Computed values

Compound, System, Functional, Remark, Partial charge of the reacting Ni atom at the transition state from Bader analysis [e], Partial charge of the reacting C atom at the transition state from Bader analysis [e], Partial charge of the reacting H atom at the transition state from Bader analysis [e]
"clean NiSi(010) (Pnma setting, b the shortest axis)", "reaction Ru(EtCp)2 → C14H17Ru* + H* (by C-H scission; Ru(EtCp)2 = bis(ethylcyclopentadienyl)ruthenium) at a full inhibitor layer of aniline (bound by aniline → C6H6N* + H*; 2.7 per nm²), less one molecule per cell,, cell footprint 1.13 nm²", r²SCAN+rVV10, the slab has a lower form, 0.02, -0.27, -0.05